Calculations on an oxygen interstitial next to a titanium dopant on a silicon site in 4H-silicon carbide (4H polytype, charge 0, on the C site with 4 Si at 1.88 to 1.90 Å and the Si site with 4 C at 1.88 to 1.89 Å) with r2SCAN yield a Bader charge of Si (mean over 2 atoms 2.9 Å from the defect's centre) of 2.73 e, a Bader charge of C (one atom 3.3 Å from the defect's centre) of -2.72 e, a Bader charge of C (mean over 2 atoms 3.6 Å from the defect's centre) of -2.75 e and a Bader charge of Si (mean over 2 atoms 3.7 Å from the defect's centre) of 2.74 e.